Calculated properties

compound	space group	system	theory	remark	result
ZrSi5N8	Pm	lattice fixed to that of GeSi5N8	PBEsol	-	directionally averaged hole effective mass (harmonic mean) 1.176 m0
cesium hexafluorostannate(IV)	P-3m1	-	PBE	-	unit cell dimension a 6.445 Å; c-axis lattice parameter 5.179 Å; density ρ 4.444 g/cm³; mean nearest-neighbor separation 2.283 Å
MnZnS2	Cm	ε_biax = +0.75% in the (001) plane	PBE	-	magnetic moment 0.0 Bohr magnetons per atom
C15 Laves phase BaPd2	-	-	MACE-MPA-0 (machine-learned potential)	-	Hill-averaged shear modulus G_H 27.47 GPa; VRH-averaged elastic modulus E 72.55 GPa; single-crystal elastic constant C11 91.70 GPa; single-crystal elastic constant C12 55.22 GPa; single-crystal elastic constant C44 36.15 GPa; polycrystalline Poisson's ratio ν (Hill average) 0.321
W2Mo2SeTe7	P3m1	ε_biax = -2% in the (0001) plane	rev-vdW-DF2	doubtful	energy relative to the unstrained structure 10.65 meV per atom
molybdenum(IV) selenide	-	2D sheet, in-plane strain: +2%, biaxial	PBE0@PBE	-	electron affinity χ 3.3 eV
NbMoN2	P-3m1	-	r2SCAN	-	volume per atom 10 Å3/atom
rubidium graphite	P6/mmm	+2% uniaxial deformation along [0001]	SevenNet-l3i5 (machine-learned potential)	-	energy relative to the unstrained structure 0.520 meV per atom; stress along the uniaxial loading direction (positive for tension) 0.562 GPa